r2SCAN meta-GGA run on Cs3LaF7 in #8 finished: distance to the valence top of the other spin = 0.01 eV